Simulation summary

r²SCAN predicts that Zr2Fe2Ir2GaAl in P-4m2 has a states at Fermi level with spin-orbit coupling of 0.37 per eV per atom.
r²SCAN gives Bi1 Mg2 Se1 in R3̄m a states at Fermi level with spin-orbit coupling of 0.25 per eV per atom.
r²SCAN gives Co1 Hf3 Ni2 in P4/mmm a states at Fermi level with spin-orbit coupling of 0.59 per eV per atom and a cohesive energy with spin-orbit coupling of 5.70 eV/atom.
r²SCAN predicts that Ta8Pd in I4/mmm has a states at Fermi level with spin-orbit coupling of 0.69 per eV per atom.
r²SCAN gives Al2 Au2 Mg1 Y1 in P3̄m1 a states at Fermi level with spin-orbit coupling of 0.45 per eV per atom.
r²SCAN gives Au14 Ga1 Ge1 in Amm2 a states at Fermi level with spin-orbit coupling of 0.27 per eV per atom.
r²SCAN predicts that Hf2 N4 Zr3 in P3̄m1 has a states at Fermi level with spin-orbit coupling of 0.44 per eV per atom and a cohesive energy with spin-orbit coupling of 7.06 eV/atom.
r²SCAN predicts that Al1 Au6 Ba2 Ge1 in Immm has a states at Fermi level with spin-orbit coupling of 0.31 per eV per atom.
r²SCAN predicts that Ag2 Au2 Ga3 in C2/m has a states at Fermi level with spin-orbit coupling of 0.25 per eV per atom.
r²SCAN+rVV10 gives 1T-TaTe₂ in P3̄m1 a states at Fermi level with spin-orbit coupling of 0.60 per eV per atom.
r²SCAN predicts that Pt9Zn2Ga in P4/mmm has a states at Fermi level with spin-orbit coupling of 0.84 per eV per atom.
r²SCAN gives Y2NiSb in Amm2 a states at Fermi level with spin-orbit coupling of 0.54 per eV per atom.